Calculated properties

1. gold fluoride AuF2, 2D slab: DFT (PBEsol) (remark: doubtful: it relaxed to a cell whose proportions differ from the given one's by over 8%) density of states within about 0.4 eV of the Fermi energy 0.454 states/eV per atom
2. WRu3O8 in Pmmm, -0.5% biaxial strain in the (001) plane: DFT-LDA density of states within about 0.4 eV of the Fermi energy 0.696 states/eV per atom, elastic strain energy 1.142 meV/atom, average of the two in-plane principal stresses (tension taken as positive) -3.558 GPa